DFT results

octahydridosilsesquioxane (Si<sub>2</sub>O<sub>3</sub>H<sub>2</sub>) [#148] by G0W0+BSE => 50th-percentile optical transition energy 11.56 eV
MnPd<sub>2</sub>Pt<sub>9</sub> [#123] by PBEsol => volume per atom 15 A^3/atom
MnPtCu<sub>2</sub> [#123], 7.5 GPa by LDA (remark: doubtful) => magneto-crystalline anisotropy energy per atom (positive values indicate an easy axis) -0.250 meV/atom, magnetocrystalline anisotropy constant K (K > 0 for an easy axis) -3.329 MJ/m³
ordered Ti<sub>3</sub>Te<sub>0.5</sub>S<sub>0.5</sub> [#6] by r2SCAN+rVV10 => volume per atom 17 A^3/atom
Hf3Ni3Ge2Si [P-62m], +2.4% biaxial strain in the (10-10) plane by SevenNet-0 (machine-learned potential) => E(ε) − E(0) 9.629 meV/atom, mean in-plane stress σ<sub>∥</sub> (positive = tensile) 4.283 GPa
AlB2-type CrB<sub>2</sub> [#191], -1% biaxial strain parallel to (0001) by HSEsol (remark: doubtful) => E(ε) − E(0) 3.701 meV/atom, mean in-plane stress σ<sub>∥</sub> (positive = tensile) -7.892 GPa
MgCePd<sub>2</sub>P<sub>2</sub> [#164] by PET-OMat-S (machine-learned potential) => E<sub>form</sub> -1.0 eV/atom
PbFBr [#63] by r2SCAN+rVV10 (remark: doubtful) => m<sub>h</sub>* (harmonic average over directions) 0.518 mₑ
SnW<sub>3</sub>S<sub>7</sub>Te [#156] by r2SCAN+D3(BJ) => density 7.131 g/cm^3, mean distance to the closest neighbouring atom 2.477 Å, a-axis lattice constant 3.310 Å, lattice parameter c 25.09 Å, mean distance between the tin site and the 6 closest atoms 2.517 Å
CaLa<sub>2</sub>SnO<sub>6</sub> [#148] by DSH => computed electronic band gap 6.9 eV
InGa<sub>2</sub>NAsP [#6], Pm atomic arrangement with 67% mixed pairs by rMS-RPBEl (remark: doubtful: it includes the strain energy of another functional's geometry) => E<sub>form</sub> -0.1 eV/atom
Ag<sub>2</sub>CuNTe<sub>4</sub> [#112] by HSE06 (remark: doubtful: it includes the strain energy of another functional's geometry) => energy per atom referenced to the I-4 atomic arrangement 7.461 meV/atom
CuInSi<sub>2</sub>O<sub>6</sub> [#146], +1% biaxial strain parallel to (0001) by r2SCAN => electron effective mass m* 0.37 mₑ
TiMoAs2 [Pmc21] by r2SCAN => density of states N(E) averaged over approximately E<sub>F</sub> ± 0.2 eV 0.406 states/eV per atom
ordered HfS<sub>0.5</sub>Te<sub>1.5</sub> [#164] by PET-OMAD-S (machine-learned potential) (remark: doubtful: it includes the strain energy of another functional's geometry) => E<sub>form</sub> -1.0 eV/atom
CH<sub>7</sub>N<sub>7</sub>O<sub>4</sub> [#7], -3% biaxial strain parallel to (001) by rVV10 (remark: doubtful) => m<sub>h</sub>* (harmonic average over directions) 3.693 mₑ
C<sub>2</sub>H<sub>9</sub>N<sub>4</sub>O<sub>4</sub>Sb [#9] by r2SCAN+rVV10 => volume per atom 9 A^3/atom
YSi<sub>2</sub> [#15], cell parameters taken from NpSi<sub>2</sub> by rMS-RPBEl => density of states N(E) averaged over approximately E<sub>F</sub> ± 0.4 eV 0.430 states/eV per atom
Pd5Ni [P-62m] by PBEsol => wavenumber of the lowest-lying optical phonon at the Brillouin zone centre (negative if imaginary) 89.45 cm⁻¹
monoclinic Bi4SSeTe4 [Cm, #8] by r2SCAN+D3(BJ) => volume per atom 32 A^3/atom
Sc<sub>5</sub>SiTe<sub>4</sub> [#87] by HSE06 => computed electronic band gap 0.0 eV
MgHgZn<sub>2</sub>Te<sub>4</sub> [#38], -1% biaxial strain parallel to (010) by HSE06 => volume per atom 31 A^3/atom
Ni5CuSb2 [R-3m] by PBEsol => volume per atom 13 A^3/atom
Sr<sub>3</sub>Al<sub>3</sub>Si<sub>2</sub>SbO<sub>14</sub> [#150], +0.75% biaxial strain parallel to (0001) by PBEsol => computed electronic band gap 4.0 eV